Computed values

## the aqueous oxidation of the Si-H bond of SiH(GeH3)(OH)-H (a cluster model of SiGe) by peracetic acid, 3 further explicit waters, etchant at 1 mol/L, multistep oxidation
ωB97M-V/SMD//B3LYP-D4 results
remark: this method missed its lab check
contribution of the gas-phase electronic energy to Δ‡G at T = 25 °C: 43.5 kJ mol⁻¹
continuum solvation contribution to ΔG‡ at 25 °C: 3.8 kJ mol⁻¹
zero-point component ΔE_ZPE of the Gibbs activation energy at 25 °C: 3.7 kJ mol⁻¹
thermal enthalpy component of the free energy barrier at 25 °C: -1.9 kJ mol⁻¹
activation entropy term −TΔS‡ at 25 °C: 56.8 kJ mol⁻¹

## reaction of the OH⁻ anion with MoO2(OH)–OMoO2OH (model compound for MoO3) that cleaves the Mo–O linkage in water, hydrolysis, 1 extra explicit water, 1 M etchant
ωB97M-V/SMD//B3LYP-D4 results
remark: this method missed its lab check; the metal has fewer neighbors than in many solids, so may react far more easily than its film; the metal may hold too few waters; with so few waters the barrier may be far off; ωB97M-V's barriers on metals are below measured ones; forms with a further bridge, which can be much lower, were left out
contribution of the gas-phase electronic energy to Δ‡G at T = 25 °C: 5.1 kJ mol⁻¹
continuum solvation contribution to ΔG‡ at 25 °C: 19.9 kJ mol⁻¹
zero-point component ΔE_ZPE of the Gibbs activation energy at 25 °C: -11.1 kJ mol⁻¹
thermal enthalpy component of the free energy barrier at 25 °C: 1.8 kJ mol⁻¹
activation entropy term −TΔS‡ at 25 °C: -4.1 kJ mol⁻¹

## aqueous reaction SiF3-NHSiH3 + OH⁻ (Si–N scission, SiN_x cluster model), with 6 extra explicit water molecules and 1 M etchant, via an associative route
ωB97M-V/SMD//B3LYP-D4 results
remark: this method missed its lab check; ωB97M-V's Si-N barriers are far below those from measured etch rates
contribution of the gas-phase electronic energy to Δ‡G at T = 25 °C: 115.1 kJ mol⁻¹
continuum solvation contribution to ΔG‡ at 25 °C: -35.2 kJ mol⁻¹
zero-point component ΔE_ZPE of the Gibbs activation energy at 25 °C: -16.6 kJ mol⁻¹
thermal enthalpy component of the free energy barrier at 25 °C: -1.2 kJ mol⁻¹
activation entropy term −TΔS‡ at 25 °C: 1.2 kJ mol⁻¹

## the aqueous cleavage of the Si-N bond of SiF2-NH in the ring SiF2NH(SiH2NH) (a cluster model of silicon nitride) by F⁻, 3 further explicit waters, etchant at 1 mol/L, associative path
ωB97M-V/SMD//B3LYP-D4 results
remark: this method missed its lab check; ωB97M-V's Si-N barriers are far below those from measured etch rates
contribution of the gas-phase electronic energy to Δ‡G at T = 25 °C: -58.9 kJ mol⁻¹
continuum solvation contribution to ΔG‡ at 25 °C: 33.2 kJ mol⁻¹
zero-point component ΔE_ZPE of the Gibbs activation energy at 25 °C: 5.8 kJ mol⁻¹
thermal enthalpy component of the free energy barrier at 25 °C: 0.6 kJ mol⁻¹
activation entropy term −TΔS‡ at 25 °C: 50.8 kJ mol⁻¹

## aqueous oxidation of the Si-Sb bond of SiH2(OH)-SbH2 (a cluster model of antimony-doped silicon) by H2O2 with F⁻, 3 more explicit waters, c(etchant) = 1 mol/L, etchant preassembled, oxidation in multiple steps
ωB97M-V/SMD//B3LYP-D4 results
remark: this method missed its lab check
contribution of the gas-phase electronic energy to Δ‡G at T = 25 °C: -24.4 kJ mol⁻¹
continuum solvation contribution to ΔG‡ at 25 °C: 53.3 kJ mol⁻¹
zero-point component ΔE_ZPE of the Gibbs activation energy at 25 °C: -7.0 kJ mol⁻¹
thermal enthalpy component of the free energy barrier at 25 °C: 3.2 kJ mol⁻¹
activation entropy term −TΔS‡ at 25 °C: 43.5 kJ mol⁻¹

## Si–N bond cleavage in water of the SiON model cluster Si(OSiH3)2(NH2)–NHSiH3 by OH⁻ accompanied by N(CH3)4⁺, 3 more waters included explicitly, 1 mol dm⁻³ etchant with its components already associated, proceeds associatively
ωB97M-V/SMD//B3LYP-D4 results
remark: this method missed its lab check; probably overstates the barrier, as another protonated group would leave first; ωB97M-V's Si-N barriers are far below those from measured etch rates
contribution of the gas-phase electronic energy to Δ‡G at T = 25 °C: -40.3 kJ mol⁻¹
continuum solvation contribution to ΔG‡ at 25 °C: 97.1 kJ mol⁻¹
zero-point component ΔE_ZPE of the Gibbs activation energy at 25 °C: -12.0 kJ mol⁻¹
thermal enthalpy component of the free energy barrier at 25 °C: -4.0 kJ mol⁻¹
activation entropy term −TΔS‡ at 25 °C: 7.9 kJ mol⁻¹

## cleavage of the Al–N bond by HF in water for the AlCl2(H2O)-NH2 cluster model of AlN, extra explicit waters: 3, etchant: 1 M, path: new group binds to the metal first
ωB97M-V/SMD//B3LYP-D4 results
remark: this method missed its lab check; the metal has fewer neighbors than in many solids, so may react far more easily than its film; the metal may hold too few waters; ωB97M-V's barriers on metals are below measured ones
contribution of the gas-phase electronic energy to Δ‡G at T = 25 °C: 100.9 kJ mol⁻¹
continuum solvation contribution to ΔG‡ at 25 °C: -35.0 kJ mol⁻¹
zero-point component ΔE_ZPE of the Gibbs activation energy at 25 °C: -7.0 kJ mol⁻¹
thermal enthalpy component of the free energy barrier at 25 °C: 0.7 kJ mol⁻¹
activation entropy term −TΔS‡ at 25 °C: -2.1 kJ mol⁻¹

## hydrolysis of the Sn–O bond in the SnO2 cluster model Sn(OH)3-OSn(OH)3 by H2O in aqueous solution, hydrolysis in pure water, 4 additional explicit water molecules
ωB97M-V/SMD//B3LYP-D4 results
remark: this method missed its lab check; the metal has fewer neighbors than in many solids, so may react far more easily than its film; the metal may hold too few waters; ωB97M-V's barriers on metals are below measured ones; forms with a further bridge, which can be much lower, were left out
contribution of the gas-phase electronic energy to Δ‡G at T = 25 °C: 52.5 kJ mol⁻¹
continuum solvation contribution to ΔG‡ at 25 °C: 4.0 kJ mol⁻¹
zero-point component ΔE_ZPE of the Gibbs activation energy at 25 °C: -11.4 kJ mol⁻¹
thermal enthalpy component of the free energy barrier at 25 °C: -0.2 kJ mol⁻¹
activation entropy term −TΔS‡ at 25 °C: -0.7 kJ mol⁻¹

## the aqueous cleavage of the Si-N bond of Si(NH2)3-NH2 (a cluster model of silicon nitride) by OH⁻, 1 further explicit water, etchant at 1 mol/L, associative path
ωB97M-V/SMD//B3LYP-D4 results
remark: this method missed its lab check; with so few waters the barrier may be far off; ωB97M-V's Si-N barriers are far below those from measured etch rates
contribution of the gas-phase electronic energy to Δ‡G at T = 25 °C: -75.6 kJ mol⁻¹
continuum solvation contribution to ΔG‡ at 25 °C: 88.7 kJ mol⁻¹
zero-point component ΔE_ZPE of the Gibbs activation energy at 25 °C: 7.7 kJ mol⁻¹
thermal enthalpy component of the free energy barrier at 25 °C: -0.2 kJ mol⁻¹
activation entropy term −TΔS‡ at 25 °C: 41.2 kJ mol⁻¹

## reaction of the silicon oxynitride model cluster Si(OSiH3)2(NH2)-OSiH3 with H3PO4 in water to break the Si–O bond, with 3 extra explicit water molecules and 1 M etchant, via an associative route
ωB97M-V/SMD//B3LYP-D4 results
remark: this method missed its lab check; probably overstates the barrier, as another protonated group would leave first; rough, as its top isn't a saddle
contribution of the gas-phase electronic energy to Δ‡G at T = 25 °C: 94.1 kJ mol⁻¹
continuum solvation contribution to ΔG‡ at 25 °C: -43.8 kJ mol⁻¹
zero-point component ΔE_ZPE of the Gibbs activation energy at 25 °C: -1.4 kJ mol⁻¹
activation entropy term −TΔS‡ at 25 °C: 7.0 kJ mol⁻¹

## aqueous oxidation of the Si-H bond of Si-H at a corner of a ten-atom cage cut from silicon and capped with H, as on a (111) face (a cluster model of silicon) by H2O2 with HF, concerted oxidation pathway, 3 extra explicit waters, 1 mol L⁻¹ pre-associated etchant
ωB97M-V/SMD//B3LYP-D4 results
remark: this method missed its lab check
contribution of the gas-phase electronic energy to Δ‡G at T = 25 °C: 94.0 kJ mol⁻¹
continuum solvation contribution to ΔG‡ at 25 °C: 2.3 kJ mol⁻¹
zero-point component ΔE_ZPE of the Gibbs activation energy at 25 °C: -4.2 kJ mol⁻¹
thermal enthalpy component of the free energy barrier at 25 °C: 2.2 kJ mol⁻¹
activation entropy term −TΔS‡ at 25 °C: 50.5 kJ mol⁻¹

## reaction of the HF2⁻ anion with ScF2(H2O)–OSc(OH)2(H2O) (model compound for Sc2O3) that cleaves the Sc–O linkage in water, extra explicit waters: 3, etchant: 1 M, path: new group binds to the metal first
ωB97M-V/SMD//B3LYP-D4 results
remark: this method missed its lab check; the metal has fewer neighbors than in many solids, so may react far more easily than its film; the metal may hold too few waters; ωB97M-V's barriers on metals are below measured ones; forms with a further bridge, which can be much lower, were left out
contribution of the gas-phase electronic energy to Δ‡G at T = 25 °C: -30.0 kJ mol⁻¹
continuum solvation contribution to ΔG‡ at 25 °C: 79.6 kJ mol⁻¹
zero-point component ΔE_ZPE of the Gibbs activation energy at 25 °C: -11.8 kJ mol⁻¹
thermal enthalpy component of the free energy barrier at 25 °C: -2.3 kJ mol⁻¹
activation entropy term −TΔS‡ at 25 °C: 3.2 kJ mol⁻¹